Simulation summary

Zn-Ti co-doped h-BN-like GaN (8.33% Zn, 8.33% Ti of cation sites), constrained to be planar, clamped to the wurtzite phase's (0001) plane at 0% biaxial strain, one quasi-random Ga40Zn4Ti4N48 cell; r2SCAN+rVV10; unit-cell volume per cation site: 21.91 Å3; c-to-a ratio: 1.550; average in-plane stress (positive = tensile, negative = compressive): -18.9 GPa
P42/nmc-phase HfO2 with 3.12% La and 3.12% Y cation substitution, compensated by vacancies on 1.56% of the O sites, stress-free, one quasi-random Hf30LaYO63 cell; r2SCAN+rVV10 (remark: the tetragonal cell is distorted, and is tetragonal only on average); unit-cell volume per cation site: 33.49 Å3
wurtzite AlN with C on 2.08% of the anion sites and O on 2.08% of the anion sites, stress-free, Al48CN46O cell, uniform polarization reversal through the layered hexagonal structure; r2SCAN+rVV10; VTS per cation: 19.64 Å3; axial ratio c/a at the transition state: 1.303; calculated Eg (at the transition state): 3.84 eV
Y-doped antipolar orthorhombic Pbca Hf0.25Zr0.75O2 with 6.25% Y on the cation sites and 1.56% charge-compensating O vacancies on the O sites, stress-free, one quasi-random Zr23Hf7Y2O63 cell; r2SCAN+rVV10; unit-cell volume per cation site: 33.84 Å3
wurtzite-type GaN with chromium substituted on 25% of the cation sites, stress-free, one quasi-random Ga36Cr12N48 cell, lowest unconstrained path found for polarization reversal in 48 formula units; r2SCAN+rVV10 (remark: an electronic state is unsure); VTS per cation: 23.34 Å3; axial ratio c/a at the transition state: 1.643
ZrO2 (polar orthorhombic, No. 29) doped with La and Nb on 6.25% and 6.25% of the cation sites respectively, clamped to the polar phase's (001) plane at 0% biaxial strain, in its own lowest orientation, one quasi-random Zr28La2Nb2O64 cell; r2SCAN+rVV10; unit-cell volume per cation site: 34.52 Å3; average in-plane stress (positive = tensile, negative = compressive): 0.0 GPa
Sc-doped antipolar orthorhombic Pbca HfO2 with 6.25% Sc on the cation sites and 1.56% charge-compensating O vacancies on the O sites, clamped to the polar phase's (001) plane at +3% biaxial strain, in its own lowest orientation, one quasi-random Hf30Sc2O63 cell; r2SCAN+rVV10; unit-cell volume per cation site: 33.93 Å3; average in-plane stress (positive = tensile, negative = compressive): 10.9 GPa
Pca2₁ Hf0.5Zr0.5O2 with 3.12% Sr on cation sites, compensated by vacancies on 1.56% of O sites, (001) film at -3% biaxial strain, one quasi-random Zr16Hf15SrO63 cell, uniform polarization reversal with the polar and spacer layers swapping roles; r2SCAN+rVV10; VTS per cation: 32.43 Å3; calculated Eg (at the transition state): 4.23 eV
polar orthorhombic (Pca21) Hf0.5Zr0.5O2 with Al on 6.25% of the cation sites and Ta on 6.25% of the cation sites, clamped to the polar phase's (001) plane at 0% biaxial strain, in its own lowest orientation, one quasi-random Hf14Zr14Al2Ta2O64 cell; r2SCAN+rVV10; unit-cell volume per cation site: 33.07 Å3; average in-plane stress (positive = tensile, negative = compressive): 0.0 GPa
polar orthorhombic (Pca21) HfO2 with Sc on 6.25% of the cation sites and P on 6.25% of the cation sites, stress-free, one quasi-random Hf28Sc2P2O64 cell; r2SCAN+rVV10; unit-cell volume per cation site: 33.20 Å3; average polar anion displacement relative to the fluorite structure: 0.213 Å
polar o-phase of Hf0.5Zr0.5O2 (Pca2₁), (011) film at -1% biaxial strain, one quasi-random Hf16Zr16O64 cell, lowest unconstrained path found for polarization reversal in 32 formula units; r2SCAN+rVV10; VTS per cation: 33.54 Å3; calculated Eg (at the transition state): 4.65 eV
polar orthorhombic (Pca21) Hf0.5Zr0.5O2 with Al on 6.25% of the cation sites and compensating vacancies on 1.56% of the O sites, (001) film at +1% biaxial strain, one quasi-random Hf15Zr15Al2O63 cell, uniform polarization reversal with oxygen crossing the cation planes, through Pbcm; r2SCAN+rVV10; VTS per cation: 32.86 Å3; calculated Eg (at the transition state): 3.76 eV
ZnO (wurtzite), In content 8.33% of cation sites, compensating cation vacancies 4.17% of cation sites, stress-free, one quasi-random Zn42In4O48 cell, lowest unconstrained path found for polarization reversal in 48 formula units; r2SCAN+rVV10; VTS per cation: 24.28 Å3; axial ratio c/a at the transition state: 1.581; calculated Eg (at the transition state): 1.06 eV
layered hexagonal (held flat) GaN with In on 8.33% of the cation sites, clamped to the wurtzite phase's (0001) plane at -1% biaxial strain, one quasi-random Ga44In4N48 cell; r2SCAN+rVV10; unit-cell volume per cation site: 22.98 Å3; c-to-a ratio: 1.658; average in-plane stress (positive = tensile, negative = compressive): -22.6 GPa
zinc- and titanium-codoped wurtzite AlN, with 8.33% and 8.33% of cation sites occupied, respectively, (0001) film at +1% biaxial strain, one quasi-random Al40Zn4Ti4N48 cell, lowest unconstrained path found for polarization reversal in 48 formula units; r2SCAN+rVV10; VTS per cation: 21.78 Å3; axial ratio c/a at the transition state: 1.581; calculated Eg (at the transition state): 1.97 eV
non-polar orthorhombic (Pbcn) Hf0.25Zr0.75O2 with Ti on 3.12% of the cation sites, stress-free, one quasi-random Zr24Hf7TiO64 cell; r2SCAN+rVV10; unit-cell volume per cation site: 36.47 Å3
La-doped antipolar orthorhombic Pbca Hf0.75Zr0.25O2 with 6.25% La on the cation sites and 1.56% charge-compensating O vacancies on the O sites, stress-free, one quasi-random Hf23Zr7La2O63 cell; r2SCAN+rVV10; unit-cell volume per cation site: 33.73 Å3
Ba-doped antipolar orthorhombic Pbca HfO2 with 6.25% Ba on the cation sites and 3.12% charge-compensating O vacancies on the O sites, clamped to the polar phase's (001) plane at -2% biaxial strain, in its own lowest orientation, one quasi-random Hf30Ba2O62 cell; r2SCAN+rVV10; unit-cell volume per cation site: 33.52 Å3; average in-plane stress (positive = tensile, negative = compressive): -0.1 GPa
wurtzite-type ZnO with manganese substituted on 4.17% of the cation sites, stress-free, one quasi-random Zn46Mn2O48 cell; r2SCAN+rVV10; unit-cell volume per cation site: 23.52 Å3; c-to-a ratio: 1.611; mean internal coordinate u: 0.3796; net spin moment per supercell from a spin-parallel start: 10 μB
rock salt ZnO with Na on 8.33% of the cation sites and compensating vacancies on 4.17% of the O sites, stress-free, one quasi-random Zn44Na4O46 cell; r2SCAN+rVV10; unit-cell volume per cation site: 19.52 Å3
zinc- and molybdenum-codoped wurtzite GaN, with 37.5% and 12.5% of cation sites occupied, respectively, stress-free, one quasi-random Ga24Zn18Mo6N48 cell; r2SCAN+rVV10 (remark: only r2SCAN+rVV10 found the lowest electronic state); unit-cell volume per cation site: 23.68 Å3; c-to-a ratio: 1.618; mean internal coordinate u: 0.3782
non-polar orthorhombic (Pbcn) HfO2 with Sc on 3.12% of the cation sites and P on 3.12% of the cation sites, stress-free, one quasi-random Hf30ScPO64 cell; r2SCAN+rVV10; unit-cell volume per cation site: 36.01 Å3
Pca2₁ HfO2 with 6.25% Nd on cation sites, compensated by vacancies on 1.56% of O sites, (111) film at +2% biaxial strain, one quasi-random Hf30Nd2O63 cell, uniform polarization reversal with the polar and spacer layers swapping roles; r2SCAN+rVV10 (remark: another path to the same state is lower; 4f levels left out); VTS per cation: 35.63 Å3; calculated Eg (at the transition state): 4.03 eV
polar orthorhombic (Pca21) HfO2 with Ca on 6.25% of the cation sites and compensating vacancies on 3.12% of the O sites, clamped to the polar phase's (111) plane at 0% biaxial strain, in its own lowest orientation, one quasi-random Hf30Ca2O62 cell; r2SCAN+rVV10; unit-cell volume per cation site: 33.47 Å3; average in-plane stress (positive = tensile, negative = compressive): 0.2 GPa